First-principles data

Q: What does DFT-HSE06 give for V3MoRu12 (Imm2) (remark: doubtful: the cells may differ in a second way, such as a distortion that only some of them made, so their differences needn't come from the stated change)?
A: The electronic density of states near the Fermi level (within about 0.4 eV) is 0.853 states/eV per atom.

Task: estimate the DFT-PBEsol result for the (100) surface of Mg$_{5}$In$_{2}$Ga (I4/mmm) (8.9 Å thick) (remark: doubtful).
Answer: electronic density of states near the Fermi level (within about 0.2 eV) 0.435 states/eV per atom

Q: What does DFT (LDA) give for the point defect $\mathrm{N_{O}}$ (site 2 of 3) in BaO$_{6}$Cl$_{2}$ (Fdd2) (substituted fraction x = 1/24)?
A: The computed largest gap near E$_{F}$ is 4.038 eV and the computed E$_{gap}$ (HOMO-LUMO) is 0.796 eV.

Q: What does AM05 give for Cs$_{2}$LiMnH$_{6}$ (P$\bar{3}$)?
A: The computed largest gap near E$_{F}$ is 1.147 eV and the computed E$_{gap}$ (HOMO-LUMO) is 0.051 eV.

Q: What does DFT-HSE06 give for a neutral Pd vacancy (site 1 of 2) in Ba8Pt2Pd3 (C2/m) (26-atom cell)?
A: The electronic density of states near the Fermi level (within about 0.4 eV) is 0.488 states/eV per atom.

Q: What does DFT-HSE06 give for the (110) surface of Ta$_{2}$VFe (Fm$\bar{3}$m) (10.8 Å thick) (remark: doubtful: it includes the strain energy of another functional's geometry)?
A: The surface energy σ is 2.83 J m-2.

Task: estimate the DFT-r2SCAN result for MgGeSbAs (I2$_{1}$2$_{1}$2$_{1}$).
Answer: formation energy per atom -0.22 eV atom⁻¹

Q: What does DFT (LDA) give for the point defect $\mathrm{Ni_{Cu}}$ in YCuOSe (P4/nmm) (substituted fraction x = 1/8)?
A: The cell spin magnetic moment is 0.999 μB and the maximum local spin moment is 0.573 μB.